Relaxed structures from a DFT study of these cases:
- a Ga dangling bond (backed by three N) with added O near the interface of Si3N4 on the polar faces of GaN
- a Ga dangling bond (backed by three N) near the interface of Si3N4 on the polar faces of GaN

They can include metastable forms and reference structures, such as a clean host or a free molecule. Learned potentials proposed many of the starting structures, and made any amorphous part.

A periodic cell (Ga75H20N146OSi50, net moment 1 μB), relaxed in r2SCAN:
292
Lattice="11.4786 0 0 -0.4415 11.4701 0 -0.2932 -0.2245 23.9293" pbc="T T T"
H 7.233 10.316 0.02
N 10.146 1.246 0.481
N 0.025 6.636 0.542
N 9.172 4.425 0.687
N 1.677 0.439 0.84
N 6.986 1.976 0.8
N 3.841 2.72 0.845
N 6.123 4.987 0.758
N 2.157 8.861 0.831
N 10.529 9.645 0.784
N 4.299 11.095 0.779
N 0.756 3.574 0.851
N 3.048 5.779 0.861
N 8.295 7.365 0.917
N 5.254 8.082 0.89
N 7.408 10.411 1.009
Ga 8.722 2.517 1.271
Ga 10.126 7.847 1.346
Ga 9.221 10.973 1.332
Ga 0.401 1.686 1.378
Ga 5.687 3.18 1.416
Ga 10.94 4.884 1.425
Ga 4.742 6.265 1.414
Ga 1.775 7.032 1.368
Ga 0.832 10.188 1.387
Ga 6.524 0.283 1.451
Ga 3.366 0.905 1.456
Ga 2.579 4.09 1.472
Ga 7.833 5.574 1.462
Ga 3.908 9.342 1.491
Ga 6.988 8.62 1.554
N 0.345 1.74 3.346
N 8.784 2.508 3.278
N 10.955 4.833 3.344
N 10.094 7.845 3.307
N 9.208 10.937 3.303
N 6.522 0.197 3.4
N 3.462 0.947 3.404
N 5.643 3.262 3.372
N 2.559 4.001 3.411
N 7.861 5.552 3.38
N 4.802 6.315 3.383
N 1.681 7.087 3.352
N 3.898 9.362 3.408
N 0.803 10.122 3.36
N 6.99 8.611 3.457
Ga 1.671 0.447 3.994
Ga 10.078 1.236 3.998
Ga 6.998 1.995 3.966
Ga 3.89 2.733 4.032
Ga 0.791 3.51 4.004
Ga 9.198 4.271 3.989
Ga 6.09 5.03 4.025
Ga 3.013 5.805 3.989
Ga -0.065 6.602 4.021
Ga 8.339 7.336 4.02
Ga 2.11 8.859 4.022
Ga 10.519 9.643 3.977
Ga 7.441 10.425 4.009
Ga 5.218 8.081 4.058
Ga 4.333 11.155 4.056
N 6.99 1.979 5.931
N 9.2 4.27 5.936
N 10.513 9.637 5.933
N 1.672 0.448 5.963
N 10.076 1.216 5.958
N 3.887 2.735 5.979
N 0.793 3.503 5.957
N 6.101 5.025 5.963
N 3.008 5.795 5.951
N -0.082 6.575 5.966
N 8.329 7.338 5.959
N 5.213 8.086 5.99
N 2.116 8.865 5.968
N 7.437 10.404 5.955
N 4.33 11.149 5.995
Ga 6.546 0.198 6.604
Ga 3.434 0.955 6.62
Ga 0.362 1.722 6.627
Ga 8.744 2.486 6.587
Ga 5.659 3.236 6.597
Ga 2.561 4.013 6.605
Ga 10.964 4.78 6.597
Ga 7.869 5.547 6.569
Ga 4.77 6.291 6.605
Ga 1.697 7.075 6.597
Ga 10.087 7.871 6.61
Ga 6.989 8.617 6.584
Ga 3.881 9.361 6.612
Ga 0.791 10.138 6.621
Ga 9.198 10.899 6.609
N 8.732 2.487 8.532
N 5.65 3.224 8.545
N 7.863 5.553 8.504
N 1.7 7.068 8.538
N 6.981 8.613 8.524
N 3.876 9.339 8.548
N 6.533 0.178 8.558
N 3.435 0.95 8.569
N 0.367 1.71 8.6
N 2.555 4 8.565
N 10.975 4.774 8.55
N 4.772 6.271 8.55
N 10.092 7.893 8.558
N 0.796 10.126 8.587
N 9.192 10.888 8.559
Ga 9.184 4.285 9.132
Ga -0.073 6.587 9.143
Ga 8.317 7.341 9.131
Ga 5.22 8.066 9.144
Ga 10.048 1.203 9.184
Ga 6.971 1.959 9.196
Ga 3.883 2.732 9.217
Ga 0.812 3.495 9.244
Ga 6.114 5.001 9.165
Ga 2.998 5.781 9.201
Ga 2.118 8.84 9.219
Ga 7.428 10.384 9.211
Ga 4.307 11.123 9.179
Ga 1.698 0.418 9.261
Ga 10.52 9.676 9.302
N 8.329 7.356 11.046
N 10.016 1.218 11.103
N 9.177 4.324 11.053
N 6.13 4.962 11.118
N 2.99 5.768 11.148
N -0.08 6.609 11.065
N 5.229 8.02 11.079
N 4.258 11.068 11.108
N 1.706 0.395 11.237
N 6.966 1.936 11.159
N 3.88 2.734 11.166
N 2.128 8.801 11.173
N 7.41 10.375 11.163
N 0.801 3.49 11.276
N 10.525 9.737 11.324
Ga 6.457 0.129 11.744
Ga 0.311 1.64 11.732
Ga 8.748 2.54 11.7
Ga 10.929 4.846 11.655
Ga 7.859 5.603 11.732
Ga 4.784 6.227 11.707
Ga 10.076 7.895 11.727
Ga 6.983 8.576 11.704
Ga 3.915 9.26 11.746
Ga 5.65 3.191 11.781
Ga 1.661 7.019 11.808
Ga 3.471 0.935 11.866
Ga 2.596 4.016 11.922
Ga 0.898 10.076 11.985
Ga 9.089 11.012 12.001
H 3.663 1.095 13.424
O -0.054 1.142 13.463
N 8.893 2.932 13.545
N 6.007 -0.043 13.566
N 10.78 5.176 13.611
N 5 6.061 13.606
N 10.002 7.816 13.632
N 6.973 8.244 13.594
N 8.098 5.758 13.652
N 1.408 7.034 13.738
N 4.06 8.617 13.745
N 8.906 -0.016 13.832
N 2.93 4.221 13.807
N 5.56 3.108 13.881
N 1.582 9.69 13.922
H 0.034 4.591 13.987
H 6.538 3.355 14.086
Si 9.125 4.52 14.111
Si 8.402 7.407 14.149
H 4.251 9.562 14.117
H 0.335 3.04 14.183
Si 5.495 7.567 14.2
Si -0.223 6.821 14.261
Si 4.544 4.612 14.362
Si 2.393 8.245 14.463
Si 5.628 1.303 14.605
Si 8.823 1.594 14.627
Si 6.946 11.133 14.563
Si 0.126 1.141 15.057
H 9.997 10.418 15.052
N 0.572 3.172 15.167
Si 1.069 10.538 15.225
N 1.788 0.723 15.278
N 7.246 1.337 15.289
Si 2.192 3.833 15.28
N 10.81 10.789 15.546
N 10.125 1.728 15.805
N 9.198 4.28 15.782
N 8.477 7.881 15.847
N 4.682 0.446 15.946
N 3.383 2.722 15.897
N 5.682 7.622 15.917
N 6.571 10.152 15.912
N -0.393 6.776 16.004
N 4.682 4.832 16.096
Si 10.548 3.327 16.211
N 2.769 8.038 16.181
Si 3.079 1.142 16.285
H 9.118 5.1 16.37
N 1.913 5.193 16.379
Si 7.028 8.582 16.429
Si 9.83 7.63 16.881
Si 4.356 7.919 16.904
N 1.311 10.13 16.904
Si 5.285 10.844 16.914
Si 4.539 3.353 17.013
H 6.414 2.061 17.054
Si 0.466 5.711 17.135
Si 3.406 5.384 17.198
Si -0.352 10.425 17.267
N 4.236 9.565 17.532
N 11.063 4.144 17.61
Si 2.491 9.182 17.609
N 5.702 2.368 17.728
H 6.821 6.064 17.832
N 10.33 9.04 17.829
N 2.489 1.346 17.901
N 9.416 6.464 18.066
N 4.027 6.688 18.099
N 7.092 8.769 18.146
N 6.855 0.116 18.171
N 3.466 4.001 18.214
N -0.079 0.15 18.433
H 2.073 0.567 18.388
N 0.613 6.74 18.556
H 8.755 2.107 18.727
Si 7.946 6.01 18.778
Si 2.637 2.719 18.936
Si 7.368 10.357 18.864
Si 5.917 1.275 19.148
Si 10.062 3.881 19.07
N 9.64 2.207 19.22
N 8.36 4.439 19.321
N 2.075 8.858 19.339
Si 10.58 6.523 19.354
N 8.986 10.684 19.514
Si 10.339 0.716 19.634
Si 10.205 9.345 19.587
Si 6.516 8.128 19.715
Si 4.272 6.271 19.817
N 4.98 -0.073 19.949
Si 1.6 7.258 19.932
N 1.288 3.012 20
N 3.821 2.283 20.087
N 10.938 4.988 20.064
N 5.428 4.901 20.154
N 7.523 6.872 20.24
N 2.563 5.854 20.275
N 9.918 7.814 20.25
N 4.905 7.924 20.259
N 6.663 9.759 20.317
N 6.406 2.477 20.367
Si 7.116 4.051 20.427
N 2.145 0.315 20.532
Si 1.126 4.652 20.626
Si 1.718 10.058 20.62
Si 4.893 3.363 20.739
N -0.008 9.837 20.729
Si 3.783 0.737 20.797
Si 4.788 9.735 20.803
Si 1.141 1.587 21.106
H -0.375 10.64 21.249
N 10.997 0.923 21.274
Si 8.733 7.409 21.439
N 0.699 7.351 21.547
H 0.182 8.237 21.514
N 3.152 9.871 21.685
Si 7.276 10.106 21.921
N 8.368 0.306 22.148
N 7.364 4.316 22.167
N 0.77 4.83 22.329
N 9.555 6.049 22.342
N 8.242 8.771 22.308
H 7.543 0.861 22.405
N 4.515 3.637 22.399
N 5.543 10.15 22.4
N 4.089 0.944 22.472
N 10.116 3.053 22.545
Si 9.792 1.28 22.583
N 1.69 2.311 22.567
H 5.484 6.122 22.555
Si -0.16 6.244 22.648
Si 8.966 4.421 22.839
Si 5.783 4.727 22.937
Si 4.062 10.829 22.962
Si 3.438 2.41 23.055
Si 0.381 3.36 23.061
H 1.921 8.634 23.738
H 10.16 9.405 23.692
H 7.952 7.284 23.834
H 4.996 7.908 23.799

A periodic cell (Ga75H20N146OSi50, charge -1), relaxed in r2SCAN:
292
Lattice="11.4786 0 0 -0.4415 11.4701 0 -0.2932 -0.2245 23.9293" pbc="T T T"
H 7.243 10.304 0.022
N 10.148 1.25 0.474
N 0.025 6.637 0.543
N 9.174 4.425 0.688
N 6.989 1.974 0.809
N 3.837 2.721 0.842
N 0.756 3.574 0.846
N 6.12 4.987 0.761
N 2.16 8.86 0.828
N 10.53 9.644 0.782
N 4.296 11.098 0.78
N 1.678 0.439 0.855
N 3.05 5.779 0.875
N 8.294 7.363 0.918
N 5.256 8.083 0.892
N 7.411 10.409 1.012
Ga 8.733 2.512 1.254
Ga 10.127 7.843 1.336
Ga 9.224 10.979 1.318
Ga 6.522 0.277 1.441
Ga 3.37 0.906 1.449
Ga 0.396 1.689 1.364
Ga 5.685 3.179 1.405
Ga 10.943 4.885 1.416
Ga 4.746 6.265 1.411
Ga 1.773 7.032 1.36
Ga 0.833 10.185 1.381
Ga 2.576 4.086 1.465
Ga 7.834 5.569 1.456
Ga 3.909 9.344 1.484
Ga 6.992 8.619 1.552
N 0.349 1.735 3.345
N 8.789 2.501 3.276
N 10.96 4.827 3.342
N 10.097 7.84 3.306
N 9.213 10.931 3.301
N 6.527 0.19 3.398
N 3.468 0.941 3.405
N 5.647 3.255 3.37
N 2.563 3.995 3.411
N 7.866 5.546 3.379
N 4.809 6.31 3.384
N 1.684 7.083 3.351
N 3.903 9.356 3.408
N 0.808 10.114 3.36
N 6.995 8.605 3.459
Ga 1.675 0.441 3.984
Ga 10.084 1.229 3.993
Ga 7.005 1.988 3.956
Ga 3.896 2.726 4.025
Ga 0.795 3.503 3.998
Ga 9.202 4.263 3.981
Ga 6.095 5.023 4.02
Ga 3.018 5.8 3.978
Ga -0.061 6.596 4.014
Ga 8.345 7.329 4.016
Ga 2.115 8.853 4.018
Ga 10.523 9.636 3.972
Ga 7.448 10.419 4.004
Ga 5.223 8.075 4.055
Ga 4.339 11.148 4.051
N 6.999 1.967 5.929
N 9.207 4.257 5.933
N 3.017 5.786 5.945
N 10.521 9.624 5.934
N 1.681 0.435 5.963
N 10.084 1.202 5.96
N 3.897 2.723 5.976
N 0.802 3.49 5.957
N 6.109 5.013 5.962
N -0.074 6.565 5.963
N 8.338 7.326 5.959
N 5.222 8.075 5.99
N 2.124 8.853 5.969
N 7.446 10.392 5.955
N 4.338 11.138 5.996
Ga 6.555 0.186 6.601
Ga 3.444 0.943 6.617
Ga 0.372 1.708 6.623
Ga 8.752 2.474 6.584
Ga 5.668 3.224 6.594
Ga 2.573 4.003 6.595
Ga 10.97 4.77 6.588
Ga 7.877 5.534 6.568
Ga 4.779 6.279 6.602
Ga 1.706 7.062 6.595
Ga 10.096 7.858 6.611
Ga 6.998 8.605 6.583
Ga 3.889 9.349 6.611
Ga 0.799 10.124 6.62
Ga 9.206 10.884 6.609
N 8.744 2.468 8.535
N 5.66 3.208 8.544
N 10.984 4.761 8.539
N 7.876 5.533 8.504
N 4.785 6.255 8.548
N 1.711 7.049 8.536
N 6.993 8.594 8.525
N 3.887 9.322 8.547
N 6.545 0.161 8.56
N 3.448 0.934 8.571
N 0.381 1.691 8.605
N 2.575 3.987 8.551
N 10.105 7.874 8.561
N 0.805 10.105 8.591
N 9.203 10.867 8.563
Ga 9.199 4.268 9.136
Ga 8.329 7.32 9.134
Ga 5.23 8.049 9.148
Ga 10.057 1.182 9.181
Ga 6.979 1.944 9.196
Ga 3.893 2.72 9.222
Ga 0.831 3.494 9.219
Ga 6.127 4.985 9.17
Ga 3.012 5.764 9.206
Ga -0.06 6.567 9.15
Ga 2.131 8.818 9.223
Ga 7.438 10.363 9.215
Ga 4.32 11.103 9.181
Ga 1.717 0.391 9.255
Ga 10.53 9.653 9.314
N 8.345 7.327 11.046
N 10.044 1.19 11.111
N 9.2 4.295 11.058
N 6.146 4.944 11.118
N 3.006 5.744 11.148
N -0.062 6.576 11.07
N 5.241 8 11.078
N 4.273 11.045 11.106
N 6.975 1.919 11.161
N 3.889 2.717 11.168
N 0.83 3.48 11.228
N 2.145 8.774 11.171
N 7.419 10.349 11.169
N 1.729 0.359 11.253
N 10.535 9.707 11.338
Ga 0.373 1.641 11.62
Ga 8.748 2.516 11.691
Ga 10.957 4.814 11.679
Ga 7.878 5.574 11.745
Ga 4.796 6.207 11.718
Ga 10.091 7.854 11.744
Ga 6.996 8.541 11.714
Ga 6.468 0.109 11.752
Ga 5.657 3.18 11.797
Ga 1.679 6.993 11.822
Ga 3.929 9.236 11.761
Ga 3.501 0.917 11.873
Ga 2.603 4 11.951
Ga 0.915 10.025 12.012
Ga 9.088 10.977 12.011
H 3.708 1.083 13.424
H 10.56 2.023 13.424
O -0.116 1.408 13.466
N 9.036 2.856 13.543
N 6.023 -0.048 13.566
N 10.855 5.077 13.639
N 4.989 6.041 13.611
N 10.021 7.718 13.632
N 6.987 8.18 13.589
N 8.127 5.687 13.657
N 1.428 7.027 13.74
N 4.065 8.616 13.741
N 2.896 4.207 13.829
N 8.923 -0.02 13.851
N 5.561 3.104 13.869
N 1.56 9.693 13.913
H 0.029 4.382 14.026
H 6.522 3.377 14.107
Si 9.192 4.478 14.128
H 4.265 9.554 14.127
Si 8.416 7.349 14.169
Si 5.494 7.544 14.211
Si -0.187 6.751 14.286
Si 4.51 4.596 14.38
Si 2.387 8.256 14.473
Si 5.615 1.295 14.613
Si 6.953 11.129 14.572
Si 8.822 1.578 14.715
H 9.976 10.614 15.061
N 1.854 0.753 15.178
Si 0.237 1.376 15.15
Si 1.039 10.58 15.204
N 7.236 1.342 15.292
Si 2.146 3.791 15.32
N 0.592 3.103 15.366
N 10.83 10.892 15.542
N 10.113 1.735 15.848
N 9.219 4.261 15.795
N 8.483 7.868 15.847
N 4.699 0.439 15.943
N 3.449 2.729 15.865
N 5.679 7.631 15.921
N 6.583 10.15 15.914
N -0.382 6.767 16.017
N 4.703 4.85 16.099
N 2.771 8.062 16.176
Si 3.1 1.155 16.279
Si 10.584 3.327 16.283
H 9.098 5.092 16.362
N 1.92 5.208 16.39
Si 7.037 8.578 16.439
Si 9.852 7.666 16.888
Si 4.349 7.932 16.912
N 1.312 10.163 16.862
Si 5.297 10.846 16.928
Si 4.562 3.366 17.013
H 6.437 2.066 17.071
Si 3.414 5.387 17.195
Si 0.471 5.711 17.165
Si -0.349 10.536 17.292
N 4.238 9.575 17.535
Si 2.481 9.228 17.591
N 5.718 2.375 17.733
N 11.033 4.199 17.669
H 6.827 6.064 17.838
N 10.341 9.093 17.805
N 2.505 1.364 17.877
N 9.416 6.505 18.075
N 4.029 6.695 18.097
N 6.849 0.111 18.182
H 1.677 0.802 18.159
N 3.491 4.011 18.214
N 7.083 8.77 18.153
N 0.043 0.281 18.395
N 0.609 6.762 18.568
Si 7.956 6.032 18.783
Si 2.648 2.714 18.913
Si 7.377 10.363 18.894
Si 10.057 3.89 19.101
Si 5.912 1.28 19.153
H 8.63 2.175 19.155
N 9.64 2.218 19.223
N 2.076 8.883 19.324
N 8.361 4.466 19.35
Si 10.577 6.547 19.366
Si 10.371 0.682 19.518
Si 10.181 9.386 19.566
N 8.947 10.683 19.554
Si 6.497 8.129 19.715
Si 4.261 6.282 19.814
Si 1.6 7.285 19.927
N 4.983 -0.064 19.964
N 1.306 3.03 19.991
N 3.835 2.289 20.075
N 10.933 5.017 20.095
N 5.423 4.915 20.169
N 7.513 6.883 20.247
N 2.558 5.874 20.275
N 9.91 7.843 20.252
N 4.888 7.919 20.267
N 6.622 9.752 20.324
N 6.416 2.496 20.368
Si 7.102 4.086 20.434
N 2.15 0.332 20.55
Si 1.128 4.666 20.618
Si 1.705 10.085 20.599
Si 4.894 3.369 20.738
N -0.015 9.853 20.714
Si 3.778 0.748 20.794
Si 4.783 9.739 20.808
Si 1.122 1.591 21.079
N 10.989 0.921 21.247
H -0.38 10.665 21.224
Si 8.727 7.432 21.434
H 0.179 8.26 21.512
N 0.698 7.373 21.553
N 3.144 9.875 21.683
Si 7.269 10.112 21.91
N 8.354 0.308 22.173
N 7.357 4.334 22.178
N 0.78 4.84 22.333
N 8.219 8.771 22.327
N 4.509 3.642 22.402
N 9.55 6.064 22.351
N 5.537 10.152 22.417
H 7.547 0.842 22.515
N 4.092 0.952 22.475
Si 9.801 1.275 22.534
N 10.114 3.06 22.543
N 1.68 2.313 22.558
H 5.467 6.132 22.571
Si -0.162 6.252 22.631
Si 8.966 4.431 22.832
Si 5.774 4.734 22.934
Si 3.425 2.412 23.045
Si 0.38 3.365 23.048
Si 4.053 10.833 22.951
H 1.922 8.635 23.735
H 10.161 9.404 23.689
H 7.952 7.29 23.835
H 5.003 7.913 23.802

A periodic cell (Ga75H20N146OSi50, charge -1), relaxed in HSE06:
292
Lattice="11.4786 0 0 -0.4415 11.4701 0 -0.2932 -0.2245 23.9293" pbc="T T T"
H 7.229 10.314 0.022
N 10.148 1.245 0.475
N 0.021 6.634 0.531
N 9.173 4.421 0.681
N 6.988 1.972 0.823
N 3.837 2.72 0.838
N 0.755 3.573 0.839
N 6.121 4.987 0.753
N 2.156 8.862 0.836
N 10.527 9.644 0.789
N 4.297 11.093 0.778
N 1.676 0.439 0.872
N 3.046 5.78 0.887
N 8.295 7.366 0.916
N 5.254 8.082 0.897
N 7.408 10.408 1.011
Ga 8.732 2.512 1.257
Ga 10.125 7.844 1.339
Ga 9.219 10.978 1.323
Ga 6.52 0.275 1.448
Ga 3.371 0.907 1.45
Ga 0.395 1.69 1.368
Ga 5.684 3.181 1.405
Ga 10.942 4.883 1.409
Ga 7.834 5.571 1.448
Ga 4.744 6.264 1.412
Ga 1.767 7.033 1.361
Ga 0.829 10.186 1.392
Ga 2.574 4.084 1.464
Ga 3.907 9.343 1.49
Ga 6.99 8.619 1.554
N 0.343 1.743 3.345
N 8.786 2.508 3.276
N 10.955 4.833 3.335
N 10.094 7.844 3.307
N 9.207 10.937 3.302
N 6.521 0.194 3.402
N 3.465 0.947 3.405
N 5.642 3.263 3.368
N 2.558 3.999 3.408
N 7.862 5.552 3.373
N 4.804 6.316 3.385
N 1.678 7.088 3.352
N 3.898 9.362 3.411
N 0.802 10.12 3.367
N 6.991 8.611 3.459
Ga 1.671 0.45 3.984
Ga 10.078 1.236 3.994
Ga 6.999 1.996 3.954
Ga 3.89 2.733 4.027
Ga 0.789 3.511 3.999
Ga 9.199 4.271 3.98
Ga 6.092 5.029 4.019
Ga 3.012 5.804 3.978
Ga -0.066 6.6 4.016
Ga 8.34 7.334 4.015
Ga 2.11 8.858 4.021
Ga 10.517 9.643 3.976
Ga 7.442 10.425 4.006
Ga 5.219 8.081 4.056
Ga 4.333 11.155 4.055
N 6.99 1.979 5.925
N 9.201 4.271 5.932
N 3.008 5.796 5.946
N 10.512 9.637 5.933
N 1.673 0.448 5.96
N 10.076 1.216 5.956
N 3.888 2.736 5.977
N 0.793 3.504 5.954
N 6.103 5.026 5.96
N -0.082 6.575 5.964
N 8.33 7.338 5.957
N 5.214 8.086 5.99
N 2.117 8.865 5.969
N 7.438 10.404 5.955
N 4.33 11.149 5.995
Ga 6.547 0.199 6.6
Ga 3.435 0.955 6.617
Ga 0.363 1.723 6.622
Ga 8.744 2.487 6.582
Ga 5.66 3.236 6.592
Ga 2.561 4.015 6.601
Ga 10.964 4.781 6.594
Ga 7.87 5.548 6.567
Ga 4.771 6.29 6.601
Ga 1.698 7.075 6.595
Ga 10.088 7.871 6.609
Ga 6.991 8.617 6.583
Ga 3.882 9.361 6.612
Ga 0.792 10.139 6.618
Ga 9.198 10.899 6.609
N 8.733 2.489 8.528
N 5.651 3.226 8.54
N 10.977 4.776 8.547
N 7.864 5.555 8.501
N 4.774 6.272 8.546
N 1.701 7.069 8.536
N 6.982 8.614 8.523
N 3.878 9.339 8.548
N 6.534 0.179 8.555
N 3.436 0.95 8.567
N 0.368 1.712 8.595
N 2.557 4.002 8.56
N 10.094 7.893 8.558
N 0.796 10.126 8.584
N 9.193 10.89 8.56
Ga 9.186 4.287 9.132
Ga -0.072 6.588 9.146
Ga 8.319 7.341 9.132
Ga 5.221 8.066 9.146
Ga 10.049 1.207 9.182
Ga 6.971 1.961 9.194
Ga 3.884 2.734 9.216
Ga 0.814 3.497 9.244
Ga 6.116 5.002 9.167
Ga 3.001 5.783 9.202
Ga 2.119 8.842 9.22
Ga 7.428 10.386 9.212
Ga 4.31 11.124 9.181
Ga 1.698 0.418 9.258
Ga 10.521 9.676 9.307
N 9.181 4.328 11.05
N 8.332 7.357 11.045
N 10.017 1.224 11.1
N 6.134 4.962 11.116
N 2.994 5.773 11.145
N -0.077 6.609 11.065
N 5.232 8.02 11.078
N 4.262 11.067 11.109
N 1.704 0.393 11.227
N 6.965 1.939 11.152
N 3.881 2.736 11.163
N 2.131 8.804 11.173
N 7.407 10.377 11.163
N 0.806 3.491 11.268
N 10.526 9.739 11.327
Ga 0.314 1.642 11.727
Ga 8.745 2.546 11.699
Ga 10.934 4.845 11.666
Ga 7.863 5.606 11.741
Ga 4.789 6.227 11.715
Ga 10.078 7.893 11.734
Ga 6.986 8.576 11.708
Ga 6.458 0.136 11.755
Ga 5.65 3.191 11.787
Ga 1.663 7.022 11.813
Ga 3.918 9.258 11.752
Ga 3.469 0.935 11.861
Ga 2.6 4.022 11.928
Ga 0.903 10.077 11.997
Ga 9.083 11.021 12.001
H 3.617 1.085 13.424
O -0.037 1.153 13.462
N 8.873 2.951 13.535
N 6.002 -0.02 13.574
N 10.782 5.174 13.606
N 5.017 6.059 13.607
N 10.007 7.812 13.634
N 6.981 8.245 13.594
N 8.101 5.767 13.658
N 1.406 7.048 13.736
N 4.068 8.615 13.739
N 8.892 0.014 13.819
N 2.942 4.245 13.803
N 5.563 3.106 13.874
N 1.595 9.701 13.93
H -0.004 4.558 14.023
H 6.541 3.344 14.079
Si 9.133 4.532 14.114
H 4.258 9.554 14.121
H 0.395 2.926 14.226
Si 8.408 7.411 14.161
Si 5.505 7.566 14.203
Si -0.221 6.812 14.266
Si 4.551 4.61 14.367
Si 2.402 8.248 14.47
Si 5.62 1.313 14.63
Si 8.815 1.621 14.623
Si 6.942 11.156 14.573
Si 0.059 1.014 15.055
H 10.031 10.269 15.097
N 0.582 3.281 15.162
N 1.737 0.72 15.333
N 7.246 1.35 15.295
Si 2.2 3.865 15.283
Si 1.083 10.517 15.259
N 10.808 10.745 15.546
N 10.139 1.74 15.771
N 9.225 4.272 15.775
N 4.674 0.456 15.95
N 3.408 2.729 15.855
N 5.697 7.628 15.915
N 8.49 7.899 15.851
N 6.571 10.163 15.912
N -0.388 6.777 16.005
N 4.694 4.833 16.095
Si 10.593 3.328 16.191
N 2.794 8.034 16.175
Si 3.061 1.166 16.305
H 9.139 5.08 16.378
N 1.934 5.212 16.397
Si 7.036 8.595 16.436
Si 9.846 7.651 16.893
Si 4.372 7.922 16.904
N 1.313 10.084 16.902
Si 5.286 10.852 16.926
Si 4.544 3.348 17.003
H 6.425 2.053 17.074
Si 0.469 5.712 17.141
Si 3.426 5.383 17.207
Si -0.329 10.476 17.334
N 4.244 9.561 17.531
N 11.074 4.15 17.603
Si 2.505 9.177 17.615
N 5.695 2.357 17.727
H 6.835 6.056 17.827
N 10.336 9.059 17.83
N 2.504 1.363 17.907
N 9.427 6.468 18.062
N 4.047 6.69 18.1
N 6.833 0.106 18.187
H 1.654 0.819 18.162
N 3.496 4.002 18.216
N 7.082 8.769 18.152
N 0.045 0.254 18.389
N 0.612 6.748 18.554
Si 7.962 6.011 18.775
Si 2.662 2.707 18.931
Si 7.366 10.359 18.893
Si 10.075 3.865 19.049
Si 5.892 1.275 19.154
H 8.646 2.171 19.226
N 9.656 2.199 19.193
N 8.374 4.447 19.337
N 2.092 8.851 19.341
Si 10.583 6.527 19.357
Si 10.378 0.663 19.517
Si 10.17 9.365 19.579
N 8.944 10.671 19.551
Si 6.5 8.118 19.709
Si 4.269 6.271 19.816
Si 1.6 7.26 19.923
N 4.984 -0.08 19.97
N 1.319 3.017 19.999
N 3.856 2.268 20.076
N 10.948 4.986 20.051
N 5.429 4.904 20.175
N 7.515 6.864 20.232
N 9.907 7.817 20.249
N 2.562 5.856 20.266
N 4.895 7.909 20.268
N 6.623 9.74 20.323
N 6.425 2.491 20.357
Si 7.11 4.081 20.425
N 2.149 0.315 20.555
Si 1.131 4.652 20.61
Si 1.711 10.065 20.602
Si 4.909 3.353 20.742
N -0.013 9.835 20.71
Si 3.778 0.726 20.801
Si 4.789 9.731 20.809
Si 1.126 1.579 21.081
N 10.992 0.907 21.245
H -0.371 10.654 21.213
Si 8.723 7.405 21.426
N 0.687 7.345 21.528
H 0.168 8.23 21.482
N 3.151 9.872 21.683
Si 7.274 10.092 21.908
N 8.366 0.282 22.181
N 7.36 4.323 22.169
N 0.77 4.826 22.319
N 9.551 6.041 22.335
N 8.213 8.743 22.317
N 4.516 3.627 22.4
N 5.542 10.142 22.414
H 7.559 0.814 22.52
N 4.091 0.942 22.478
Si 9.807 1.259 22.543
N 10.114 3.043 22.543
N 1.682 2.305 22.557
H 5.466 6.12 22.56
Si -0.169 6.234 22.622
Si 8.968 4.414 22.828
Si 5.778 4.724 22.926
Si 3.427 2.404 23.044
Si 0.377 3.353 23.043
Si 4.06 10.826 22.952
H 1.919 8.642 23.745
H 10.165 9.405 23.699
H 7.957 7.303 23.835
H 5.001 7.913 23.809
